Computed values

At the DFT (PBE) level, GaAl6PAs6 (space group Imm2, orthorhombic) shows a theoretical direct band gap of 1.432 eV.
At the PET-OMat-S+D3(BJ) (machine-learned potential) level, ZrGeTe (space group P4/nmm, tetragonal) (uniaxial [001] strain of +2.4%, laterally clamped) shows an energy relative to the unstrained structure of 5.372 meV atom⁻¹ and a uniaxial stress σ (positive in tension) of 3.111 GPa.
At the DFT (PBEsol) level, Sn2S3Se (space group Imm2) (+2.4% uniaxial strain along [100]) (remark: doubtful) shows a hole conductivity effective mass (directional harmonic mean) of 1.249 mₑ.
At the r2SCAN meta-GGA level, SnCdSSe (space group R3m, rhombohedral) shows an enthalpy of formation of -0.52 eV atom⁻¹.
According to DFT (PBEsol), AuCu3Ge4 (space group P2/m) (+3% uniaxial strain along [100], other dimensions held) has an avg. NN distance rNN of 2.514 Å, a shortest Ge–X distance (X in the first shell) of 2.463 Å and a maximum first-shell bond length around germanium of 2.674 Å.
According to PET-MAD-S 1.6 (machine-learned potential), PbCdS2 (space group R-3m, rhombohedral) (cell parameters taken from PbCdSe2) (remark: without LO-TO splitting) has a maximum zone-center phonon frequency (no LO-TO splitting) of 220 1/cm.
According to revPBE, RuPtAg2Al8 (space group C2, monoclinic) has a theoretical energy gap of 0.00 eV.
At the PET-MAD-S 1.6+D3(BJ) (machine-learned potential) level, BaTiO2S (space group P4/mmm, tetragonal) shows an atomic volume of 15.8 Å³/atom.